C dangling bond (backed by three C, a C on a Si site of the top layer) with As in place of the C near the interface of SiO2 on the polar faces of 4H-SiC (model 4), 1.1 Å deep in 4H-SiC, interface 1, Si-face (0001) 4H-SiC/SiO₂ by HISS (remark: one site in one model; shallow levels aren't counted) => most stable defect charge state at the valence-band edge of 4H-SiC 1 e, defect charge state with the Fermi level at the conduction band edge of 4H-SiC 0.00 e
complex of added chlorine and a trivalent carbon center (back-bonded to three Si) near the interface in Al₂O₃-covered 4H-SiC(0001), 1.0 Å deep in 4H-SiC, interface 2, C-face (0001̄) 4H-SiC/Al₂O₃ by HSE06 (remark: one site in one model; shallow levels aren't counted; a lower structure may be missing; includes a wider rearrangement of the stack; involves a charge that breaks a bond of the interface's own; the carrier is trapped on other atoms nearby) => most stable defect charge state at the valence-band edge of 4H-SiC 0.00 e, defect charge state with the Fermi level at the conduction band edge of 4H-SiC -2 e